Computed values

LDA predicts that a 2D form of HfSeTe (space group P2₁/m) (2 layers) has a DOS within ~0.2 eV of E_F of 0.149 states/eV per atom.
optPBE-vdW gives a GaZn₃Cu(010) slab (space group Cmcm) (11.5 Å film) (remark: doubtful) a DOS within ~0.2 eV of E_F of 0.339 states/eV per atom.
HSE06 predicts that an ordered Hf₀.₅Zr₀.₅As₀.₅P₀.₅(112̄0) slab (space group P6̄m2) (3.7 Å film) has a DOS within ~0.2 eV of E_F of 0.359 states/eV per atom.
r2SCAN+rVV10 gives ZnNiPtTi (space group I4̄m2) (remark: doubtful: the average over energy may be far from the value at the Fermi level itself, and can even change the other way) a DOS within ~0.2 eV of E_F of 0.424 states/eV per atom.
r2SCAN+SOC predicts that a Pt₃B₂(101̄0) slab (space group R3̄c) (6.8 Å film) has a DOS within ~0.2 eV of E_F of 0.379 states/eV per atom.
HSE06 predicts that an epsilon′-iron(I) hydride(112̄0) slab (6.5 Å film) has a DOS within ~0.2 eV of E_F of 0.162 states/eV per atom, a degree of spin polarisation around E_F of -34.47 % and a largest local magnetic moment (spin contribution) of 2.865 μB.
rVV10 gives a 2D form of TaSe₂ (tantalum(IV) selenide) (space group Cmce) (1 layer) a DOS within ~0.2 eV of E_F of 0.858 states/eV per atom.
r²SCAN gives a Pd₃Mg₂Sb(112̄0) slab (space group P3̄m1) (6.8 Å film) a DOS within ~0.2 eV of E_F of 0.503 states/eV per atom.
r²SCAN gives the (110) surface of AgInBi (space group F-43m) (12.0 Å film) (remark: doubtful) a DOS within ~0.2 eV of E_F of 0.523 states/eV per atom.
BEEF-vdW gives a ZnRuMnV(110) slab (space group F4̄3m) (8.3 Å film) (remark: doubtful) a DOS within ~0.2 eV of E_F of 0.840 states/eV per atom, a degree of spin polarisation around E_F of -26.47 % and a largest local magnetic moment (spin contribution) of 3.595 μB.
vdW-DF-cx predicts that an InZnPtBa(112̄0) slab (space group R3m) (9.0 Å film) (remark: doubtful) has a DOS within ~0.2 eV of E_F of 0.615 states/eV per atom.
r2SCAN+SOC gives NbWB (space group Cmcm) a DOS within ~0.2 eV of E_F of 0.291 states/eV per atom.
SOGGA predicts that the (001) surface of rock-salt ScAs (space group Fm-3m) (16.2 Å film) has a DOS within ~0.2 eV of E_F of 0.144 states/eV per atom.
r2SCAN+SOC predicts that an In₄Ag(001) slab (space group I4/m) (7.3 Å film) (remark: doubtful: the cell's symmetry or starting geometry may have kept it from a lower structure) has a DOS within ~0.2 eV of E_F of 0.452 states/eV per atom.
TM predicts that SnCu₂Sc₂ (space group Cmmm) has a DOS within ~0.2 eV of E_F of 0.763 states/eV per atom.
GGA-PBEsol predicts that AlNi₅ (space group P6̄2m) has a DOS within ~0.2 eV of E_F of 1.395 states/eV per atom, a degree of spin polarisation around E_F of -37.00 %, a Hill shear modulus of 82.96 GPa, a Hill Young's modulus E_H of 220.1 GPa, an elastic stiffness coefficient c11 of 331.3 GPa and an elastic stiffness coefficient c12 of 174.1 GPa.